Calculations on the reaction of two HF with H2(H3SiO)Si-OCF3 with OrbMol (a learned potential, on PBE0 structures) yield an E_act of 0.391 eV and an energy change of the reaction of -0.368 eV.
Calculations on the reaction of HF with F2(HO)Si-OCH3 with OrbMol (a learned potential, on PBE0 structures) yield an E_act of 0.525 eV and an energy change of the reaction of -0.265 eV.
Calculations on COF2 leaving H2(H3C)Si-OCF3 with ωB97M-V (PySCF, def2-TZVPD, basis: jun-cc-pV(Q+d)Z) yield an E_act of 1.370 eV and an energy change of the reaction of -0.024 eV.
Calculations on the loss of CH2O from H(H3C)2Si–OCH2F with MP2 (Psi4) yield an E_act of 1.522 eV and an energy change of the reaction of 0.008 eV.
With OrbMol (a learned potential, on PBE0 structures), we obtain for F3Si–OH + 2 HF an E_act of 0.075 eV and an energy change of the reaction of -0.296 eV.
Calculations on the loss of C2F4 from F3Si–CF2CF3 with OrbMol (a learned potential, on PBE0 structures) yield an E_act of 1.923 eV and an energy change of the reaction of -0.089 eV.
With OrbMol (a learned potential, on PBE0 structures), we obtain for the reaction HF + H3Si–OSiH3 → products an E_act of 0.789 eV and an energy change of the reaction of -0.204 eV.